Simulation summary

When Cd substituting for Ag (site 2 of 2) in CrAu12Ag3 (space group P4/mmm) (1 in 6) is calculated with GGA-PBEsol, the DOS within ~0.4 eV of EF is 0.359 states/eV per atom, the spin polarisation near the Fermi level is 9.31 %, the net spin magnetic moment per cell is 8.402 Bohr magnetons and the maximum spin magnetic moment on a single atom is 3.697 Bohr magnetons.
We ran MGGAC on a (110)-cut slab of MgMnRhPt (t ≈ 9 Å, outermost Mg atoms replaced with Cd) and found that its work function Φ is 4.49 eV.
When Ag_Au in SrAuP (space group P-6m2) (Ag doping level: 25%) is calculated with DFT-LDA, the DOS within ~0.4 eV of EF is 0.224 states/eV per atom.
When a neutral I vacancy (site 3 of 3) in Y2I3 (space group C2/m) (30-atom cell) is calculated with HSE06+D3(BJ), the computed maximum gap around the Fermi energy is 0.947 eV, the computed E_LUMO − E_HOMO is 0.947 eV, the net spin magnetic moment per cell is 1 Bohr magnetons and the maximum spin magnetic moment on a single atom is 0.155 Bohr magnetons.
When the (010) surface of Ti3Mo5 (space group C2/m) (4.5 Å film) is calculated with r2SCAN meta-GGA, the work function Φ is 4.56 eV.
We ran r2SCAN meta-GGA on neutral Va_Te (site 1 of 5) in Sn2Ge5Se2Te5 (space group Cm) (cell size N_atoms = 42) and found that its mean outward NN displacement Δr around the defect is -0.201 Å and its max. displacement of host atoms is 0.998 Å.
We ran MACE-MPA-0 (machine-learned potential) on neutral Va_Ca in johachidolite CaAlB3O7 (48-site supercell, all Δμ = 0 relative to the elemental phases) and found that its E_f is 9.05 eV.
We ran optB88-vdW on neutral Va_Ge (site 3 of 3) in Si6CGe5 (space group P1) (36-site supercell, all Δμ = 0 relative to the elemental phases) (remark: doubtful: it includes the strain energy of another functional's geometry) and found that its E_f is 1.72 eV.
When neutral In_Al in InGa2AlSb4 (space group P-4m2) (cell size N_atoms = 32) is calculated with r2SCAN50, the computed maximum gap around the Fermi energy is 2.723 eV and the computed E_LUMO − E_HOMO is 2.723 eV.
We ran SOGGA11 on BaSr3Cu2As2O2 (space group Pm) (remark: doubtful) and found that its electron effective mass is 0.92 m0.
We ran MACE-MPA-0 (machine-learned potential) on RbTlZn2Sb2 (space group P-3m1) and found that its formation energy is -0.21 eV atom⁻¹.
We ran r2SCAN meta-GGA on Ta_Sr in SrCa2Ga2 (space group I4/mmm) (1-in-5 replacement) and found that its substitution energy E_sub is 4.10 eV.
We ran GGA-PBEsol on neutral Va_Pt (12-fold site) in YPt3P (space group I4mm) (25-site supercell, all Δμ = 0 relative to the elemental phases) and found that its E_f is 1.97 eV.
When a MnRu5Ga4(110) slab (space group P4/mmm) (t_film = 8.4 Å) is calculated with GGA-PBEsol, the net magnetic moment μ is 0.23 μ_B/atom.
When Ba3NF3 (space group P21/m) is calculated with HSE06 hybrid DFT, the computed minimum direct band gap is 2.702 eV.
When Eu_Ba (site 2 of 2) in Ba3Hf2BiO9 (space group P-3) (1-in-9 replacement) is calculated with GGA-PBEsol, the a-axis lattice constant is 5.961 Å, the unit-cell parameter c is 7.338 Å and the relative variation of the volume per atom is -0.418 %.
When K2HOBr (space group P21/m) is calculated with HISS, the computed band gap is 5.80 eV.
When the (110) surface of CuI2Br (space group P21/m) (11.2 Å film) is calculated with r2SCAN meta-GGA (remark: doubtful: a missing or small moment may come from starting with too little spin, or none), the computed band gap is 0.00 eV.
We ran HISS on an ultrathin sheet of InGeS3 (space group C2/m) (1 layer thick) and found that its computed minimum direct band gap is 2.374 eV.
When CsKCa2Sb2 (space group P4mm) is calculated with HSE06 hybrid DFT, the a-axis lattice constant is 5.404 Å, the unit-cell parameter c is 8.588 Å, the mass per unit volume is 3.282 g/cc, the mean nearest-neighbor separation is 3.378 Å and the mean shortest distance from Cs to any other atom is 3.776 Å.
When a Hf4NbC2N3(010) slab (space group Cm) (t_film = 9.0 Å) is calculated with GGA-PBEsol, the work function Φ is 2.76 eV.
We ran rev-vdW-DF2 on N_O (site 5 of 6) in Cd3InGaO6 (space group R3m) (N doping level: 16.7%) and found that its net spin magnetic moment per cell is 1 Bohr magnetons.
When Co4RhNiAl6 (space group Imm2) is calculated with HSE06 hybrid DFT, the computed band gap is 0.00 eV.
When Zn_Ga in InGaAl2P4 (space group P2221) (1-in-4 replacement) is calculated with HSE06 hybrid DFT, the computed maximum gap around the Fermi energy is 1.833 eV, the computed E_LUMO − E_HOMO is 0.000 eV and the maximum spin magnetic moment on a single atom is 0.120 Bohr magnetons.
We ran r2SCAN meta-GGA on Ru_Ir (site 3 of 4) in V2IrCoGe2 (space group Pm) (1-in-8 replacement) and found that its substitution energy E_sub is 1.29 eV.
We ran MS-B86bl on OsRuFe2P4 (space group Pm) and found that its atomic volume is 12.3 Å³/atom.
We ran HSE06 hybrid DFT on Pd_Rh in Mg2RhSn (space group P63/mmc) (1-in-8 replacement) and found that its substitution energy E_sub is -0.11 eV.
We ran HSE06 hybrid DFT on Fe_Zn in wurtzite zinc selenide (Fe doping level: 5.56%) (remark: doubtful) and found that its computed maximum gap around the Fermi energy is 2.456 eV and its computed E_LUMO − E_HOMO is 2.456 eV. In the lab, undoped ZnSe (wurtzite, P63mc) shows a band gap of 2.83 eV (300 K).
When a (001)-cut slab of Cr2TeO6 (t ≈ 9 Å, outermost O atoms replaced with S) is calculated with r2SCAN meta-GGA, the net magnetic moment μ is 0.44 μ_B/atom.
We ran PET-OMat-S (machine-learned potential) on a ZrTiNbN3(110) slab (space group I4mm) (t_film = 4.4 Å) and found that its surface energy γ is 1.01 J/m2.
We ran r2SCAN meta-GGA on the (10-11) surface of RuRh4 (space group R-3m) (4.6 Å film) and found that its mean nearest-neighbor separation is 2.539 Å, its film thickness t from the outermost nuclear positions is 4.240 Å and its shortest interatomic distance d_min is 2.509 Å.
We ran r2SCAN meta-GGA on the (111) surface of RuIr3 (space group Pm-3m) (11.0 Å film) and found that its computed band gap is 0.00 eV.